Task: estimate the r2SCAN+rVV10 result for LaAl2Ge2 [P-3m1] (remark: metallic, and in good metals electrons carry most of the heat).
Answer: r²SCAN Wiedemann-Franz electronic thermal conductivity κel at room temperature 30.00 W/m-K, average sound velocity vm 3.07 km s⁻¹, highest acoustic velocity v_max over all propagation directions 5.66 km s⁻¹, speed of the slowest acoustic mode in its slowest direction 2.30 km s⁻¹, acoustic impedance Z (polycrystal) 25.4 MRayl and Cahill minimum thermal conductivity κ_min at room temperature 0.69 W/m-K

Q: What does r²SCAN give for MnP-type PtGe [Pnma] (remark: metallic, and in good metals electrons carry most of the heat)?
A: The Wiedemann–Franz estimate of κe at room temperature is 33.00 W/m-K, the average sound velocity vm is 2.41 km s⁻¹, the highest acoustic velocity v_max over all propagation directions is 4.40 km s⁻¹, the speed of the slowest acoustic mode in its slowest direction is 1.87 km s⁻¹, the acoustic impedance Z (polycrystal) is 57.5 MRayl and the Cahill minimum thermal conductivity κ_min at room temperature is 0.69 W/m-K.

Q: What does r2SCAN+rVV10 give for YPtAs [P6_3/mmc] (remark: metallic, and in good metals electrons carry most of the heat)?
A: The r²SCAN Wiedemann-Franz electronic thermal conductivity κel at room temperature is 17.00 W/m-K, the average sound velocity vm is 2.55 km s⁻¹, the highest acoustic velocity v_max over all propagation directions is 4.92 km s⁻¹, the speed of the slowest acoustic mode in its slowest direction is 2.17 km s⁻¹, the acoustic impedance Z (polycrystal) is 44.1 MRayl and the Cahill minimum thermal conductivity κ_min at room temperature is 0.64 W/m-K.

Q: What does r²SCAN give for Nb3Sb [Pm-3n] (remark: metallic, and in good metals electrons carry most of the heat)?
A: The Wiedemann–Franz estimate of κe at room temperature is 11.00 W/m-K, the average sound velocity vm is 3.45 km s⁻¹, the highest acoustic velocity v_max over all propagation directions is 6.05 km s⁻¹, the speed of the slowest acoustic mode in its slowest direction is 2.84 km s⁻¹, the acoustic impedance Z (polycrystal) is 51.7 MRayl and the Cahill minimum thermal conductivity κ_min at room temperature is 0.85 W/m-K.